Calculated properties

When CuCr2Se4 (Fd-3m) is measured, the saturation moment per atom is 0.706 μB (spinel, 4 K). r²SCAN predicts that spinel CuCr2Se4 has a net magnetic moment μ of 0.8 μB per atom. r²SCAN gives magnesium orthotellurate [R-3] a net magnetic moment μ of 0.0 μB per atom.